MgCd₅S₆ [P31m, #157] was studied in PBEsol+D3, where its mixing energy relative to CdS and MgS in the P63mc structure equals 0.883 meV/atom.
The (100) surface plane of Ga₃N₂As [I4̄m2, #119] (slab thickness = 7.0 Å) was studied in PET-OMat-S (machine-learned potential), where its surface energy σ equals 0.69 J m⁻².
Within DFT-PBE, the (110) surface plane of chalcopyrite CuInSe₂ (slab thickness = 6.1 Å) is found to have a CBM depth below vacuum of 4.46 eV. Measurements on CuInSe2 (chalcopyrite, I-42d) find an electron affinity of 4.6 eV (p-type).
Sr₂HfO₄ [Pbam, #55] was studied in HSE06@PBE, where its calculated largest eigenvalue gap in the neighborhood of the Fermi level equals 5.095 eV and its calculated energy separation between the highest filled and lowest empty states equals 5.095 eV.
Within DFT-PBE, BaPbSO5 [Cm] is found to have an electron band mass of 0.81 m₀.
Al_Zn in Mg₃Zn₂O₅ [R3̄m, #166] (sublattice concentration 1/14) was studied in PET-MAD-S 1.6 (machine-learned potential), where its substitutional energy equals -2.70 eV.
Within PET-OMat-S (machine-learned potential), the (100) surface plane of Ca₂Pd₂Ge [Fdd2, #43] (slab thickness = 4.9 Å) is found to have a surface energy σ of 0.97 J m⁻².
C substituting for N (site 1 of 6) in ZnAl6SiN8 [Pm] (1 in 16) was studied in DFT-PBE, where its calculated largest eigenvalue gap in the neighborhood of the Fermi level equals 2.318 eV and its calculated energy separation between the highest filled and lowest empty states equals 0.375 eV.